Computed values

Pt9Mn2Mg in P4/mmm | SevenNet-l3i5 (machine-learned potential) | shear modulus (Hill average) 76.48 GPa | Young's modulus (Hill average) 204.5 GPa | elastic constant C11 285.5 GPa | elastic constant C12 179.4 GPa | elastic constant C13 172.2 GPa | elastic constant C33 268.2 GPa
VAs in I41md | PET-OMAD-S (machine-learned potential) | shear modulus (Hill average) 93.85 GPa | Young's modulus (Hill average) 234.1 GPa | elastic constant C11 263.2 GPa | elastic constant C12 138.7 GPa | elastic constant C13 98.01 GPa | elastic constant C33 213.3 GPa
Na3YCl6 in R-3 | PET-OMAD-S+D3(BJ) (machine-learned potential) | shear modulus (Hill average) 9.26 GPa | Young's modulus (Hill average) 24.64 GPa | elastic constant C11 31.76 GPa | elastic constant C12 16.34 GPa | elastic constant C13 21.68 GPa | elastic constant C33 40.38 GPa
RuP4 in C2221 | MACE-MPA-0 (machine-learned potential) | shear modulus (Hill average) 85.03 GPa | Young's modulus (Hill average) 213.2 GPa | Poisson's ratio (Hill average) 0.254 | longitudinal speed of sound in a polycrystal 7.341 km/s | transverse speed of sound in a polycrystal 4.217 km/s | elastic Debye temperature 557.8 K
Al2InP3 in Imm2 | DFT-PBEsol | shear modulus (Hill average) 40.79 GPa | Young's modulus (Hill average) 104.6 GPa | Poisson's ratio (Hill average) 0.282 | Vickers hardness (empirical estimate) 6.159 GPa | longitudinal speed of sound in a polycrystal 6.377 km/s
CoPd2Ti in P4/mmm | MACE-MPA-0 (machine-learned potential) | shear modulus (Hill average) 93.96 GPa | Young's modulus (Hill average) 241.2 GPa | elastic constant C11 270.5 GPa | elastic constant C12 152.2 GPa | elastic constant C13 134.2 GPa | elastic constant C33 287.7 GPa
Hg4MgSe2Te3 in R3m | MACE-MPA-0 (machine-learned potential) | shear modulus (Hill average) 14.19 GPa | Young's modulus (Hill average) 37.66 GPa | elastic constant C11 61.46 GPa | elastic constant C12 28.18 GPa | elastic constant C13 21.49 GPa | elastic constant C33 62.20 GPa
SnSr3Se in Pm-3m | GAM | shear modulus (Hill average) 16.81 GPa | Young's modulus (Hill average) 40.96 GPa | elastic constant C11 59.53 GPa | elastic constant C12 6.62 GPa | elastic constant C44 12.30 GPa | Poisson's ratio (Hill average) 0.219
Ta7Mo in R-3m | EAM (force field) | shear modulus (Hill average) 73.44 GPa | Young's modulus (Hill average) 196.3 GPa | elastic constant C11 306.8 GPa | elastic constant C12 152.8 GPa | elastic constant C13 140.3 GPa | elastic constant C33 317.6 GPa
MnF3 in Pm-3m | MACE-MPA-0 (machine-learned potential) | shear modulus (Hill average) 37.87 GPa | Young's modulus (Hill average) 97.49 GPa | elastic constant C11 167.7 GPa | elastic constant C12 30.66 GPa | elastic constant C44 24.90 GPa | Poisson's ratio (Hill average) 0.287
BiPd2Te3 in P-3m1 | PET-OMat-S (machine-learned potential) | shear modulus (Hill average) 18.57 GPa | Young's modulus (Hill average) 49.64 GPa | elastic constant C11 81.60 GPa | elastic constant C12 36.46 GPa | elastic constant C13 41.10 GPa | elastic constant C33 60.01 GPa
Al5Cu2Co2Pt in C2/m | MACE-MPA-0 (machine-learned potential) | shear modulus (Hill average) 67.67 GPa | Young's modulus (Hill average) 175.1 GPa | Poisson's ratio (Hill average) 0.294 | longitudinal speed of sound in a polycrystal 5.791 km/s | transverse speed of sound in a polycrystal 3.128 km/s | elastic Debye temperature 433.3 K
Cr3ZrHf2N6 in P-62m | PET-OMat-S (machine-learned potential) | shear modulus (Hill average) 152.8 GPa | Young's modulus (Hill average) 391.3 GPa | elastic constant C11 437.1 GPa | elastic constant C12 177.0 GPa | elastic constant C13 200.9 GPa | elastic constant C33 711.6 GPa
PdPt3Hf4 in Pm | SevenNet-0 (machine-learned potential) | shear modulus (Hill average) 23.70 GPa | Young's modulus (Hill average) 67.71 GPa | Poisson's ratio (Hill average) 0.428 | longitudinal speed of sound in a polycrystal 3.486 km/s | transverse speed of sound in a polycrystal 1.233 km/s | elastic Debye temperature 157.1 K
Cu3Al2 in R-3m | PET-OMat-S (machine-learned potential) | shear modulus (Hill average) 45.58 GPa | Young's modulus (Hill average) 120.8 GPa | elastic constant C11 161.4 GPa | elastic constant C12 86.01 GPa | elastic constant C13 83.42 GPa | elastic constant C33 212.0 GPa [expt.: Cu3Al2 (δ): Young's modulus 174.4 GPa (indentation modulus, assumed Poisson ratio 0.30, diffusion couple layer, Berkovich nanoindentation)]
Mg4Hg3S3Te4 in R3m | PET-OMat-S (machine-learned potential) | shear modulus (Hill average) 13.37 GPa | Young's modulus (Hill average) 35.99 GPa | elastic constant C11 58.66 GPa | elastic constant C12 28.14 GPa | elastic constant C13 26.63 GPa | elastic constant C33 70.41 GPa